Computed values

| Compound | Case | Functional | Remark | Result |
|---|---|---|---|---|
| aqueous silicon–hydrogen bond oxidation in the SiH(SiH₃)₂–H cluster model of Si with HOCl as the oxidizer | 3 further explicit waters, etchant at 1 mol/L, one-step oxidation | ωB97M-V/C-PCM//B3LYP-D4 | this method missed its lab check; the change with temperature is unreliable; B3LYP-D4 and ωB97M-V disagree, so the saddle may be misplaced | log10 of the Eyring rate per bond in s⁻¹ (80 °C, 1 mol/L of etchant) -11.0 |
| low quartz (silica) | Au interstitial defect (Auᵢ), net spin 0 μB at charge +1 and 1 μB at charge 0 | DD-r2SCAN | one charge is never the lowest (negative U) | transition level above valence band (+1/0) 6.96 eV; transition level below conduction band (+1/0) 3.62 eV |
| Sn at the (112̄1)[11̄00] symmetric tilt grain boundary of hcp Ru | one solute atom per 0.84 nm² | GGA-PBEsol | only its sign in r2SCAN was checked against measurements | Rice-Wang change in the work of separation per solute atom (negative if embrittling) (solute at its most stable site on either fracture surface) -2.72 eV |
| amorphous InGaZnO4 of low density (5.53 g/cm³) | Ga atom (bonded to 4 O; 3.77 Å from the defect) at an O vacancy (charge +2; the missing O was bonded to 1 In, 1 Ga and 1 Zn; nearest metals Ga at 2.0 Å, Zn at 2.1 Å, In at 2.3 Å, Ga at 2.6 Å and Ga at 3.3 Å) | LAK on r2SCAN geometries | such values missed their lab check; a learned potential made the glass; includes a lasting rearrangement of the glass | quadrupole coupling C_Q of ⁷¹Ga -16.5 MHz |